First-principles data

Calculations on the (1 0 1) surface plane of tetragonal MgAg2GeS4 (No. 82) with r2SCAN meta-GGA (remark: may be polar) yield a γ_surf of 0.50 J m-2. Calculations on triclinic Al15Mg24BiN32 (No. 1) (nonmagnetic calculation) with r2SCANh yield an E_f of -1.04 eV/atom. Calculations on rhombohedral Bi2SeS2 (No. 166) with r2SCAN+rVV10 yield a bulk modulus K of 35 GPa. With r2SCAN+rVV10, we obtain for tetragonal CaLi2GeO4 (No. 121) a mass density of 3.70 g cm⁻³, a formation energy ΔE_cp relative to the most competing phases of -23 meV atom⁻¹ and an E_coh per atom of 5.09 eV/atom.